| formula | space group | system | theory | remark | result |
|---|---|---|---|---|---|
| orthorhombic WP2 | - | (010) facet, 5.6 Å film | RPBE | - | work function 5.00 eV |
| HfZrAuGa3 | R3m | Sn substituting for Ga, 1 in 12 | PBE | - | density of states within about 0.4 eV of the Fermi level 0.561 states/eV per atom |
| trigonal Al10 Mo1 W1 | P312 | Sn-on-Al substitution (site 5 of 5), 1 in 30 | PBEsol | doubtful: it includes the strain energy of another functional's geometry | substitution energy 0.96 eV |
| tetragonal Hf1 N2 Ti1 | P4/mmm | P-on-N substitution (next to 2 Hf and 4 Ti), 6.25% P | r2SCAN | - | density of states within about 0.4 eV of the Fermi level 0.386 states/eV per atom |
| monoclinic Al2 Mg3 N4 | C2/c | neutral Al vacancy, 36-atom cell | r2SCAN | - | calculated widest gap near the Fermi level 3.045 eV; calculated gap between filled and empty levels 0.000 eV |
| Li3Zn2SbO6 | C2/m | neutral Li-on-Zn antisite, 36-atom cell | PBE | doubtful: the moment doesn't fit the electron count, so bands are partly filled on this k-mesh | net spin moment of the cell 0.846 μB; largest spin moment on one atom 0.044 μB |
| trigonal Ag1 Cl6 Cs2 Ga1 | P-3m1 | (11-20) facet, 14.8 Å film | HSE06 | - | calculated smallest direct gap 3.681 eV |
| lime (CaO) | - | (110) facet, 6.8 Å film | PBE | - | mean distance to the nearest neighbour 2.243 Å; distance between the film's outermost nuclei 4.892 Å; shortest distance between two atoms 2.241 Å |